DFT results

r2SCAN+rVV10 gives tricarbonyl(trimethylenemethane)ruthenium adsorbed on a full inhibitor layer of aniline (bound by aniline → C6H6N* + H*; 1.4 per nm²), less one molecule per cell, on dried amorphous SiO2 with 1.4 × 10¹⁴ free OH/cm² and strained, exposed surface Si (1.45 nm² cell) (remark: one patch of a glass that a learned potential made; the slab has a lower form) a shortest adsorbate–surface O–H distance (O of the adsorbate, H of the surface) of 2.18 Å, a precursor Ru height above the top non-hydrogen atom of the undisturbed layer of 0.9 Å and a net molecular charge in the adsorbed state (Bader partitioning) of 0.01 e.
HSE predicts that an interstitial potassium atom in β-gallia [#12] (with the pure elements as reservoirs) (remark: a lower state may be missing; not checked against measurements) has a defect formation energy E^f for a mid-gap Fermi level of 3.27 eV, a most stable charge state with the Fermi level at midgap of 1 e and a defect formation energy of the +1 charge state for EF at the valence band edge of 1.16 eV.